Y3Ga3V2O12 in C2/c; r2SCAN+U; Bader volume averaged over Y sites: 12.0 Å^3; Bader volume averaged over Ga sites: 8.8 Å^3; Bader volume averaged over V sites: 8.0 Å^3; Bader volume averaged over O sites: 13.1 Å^3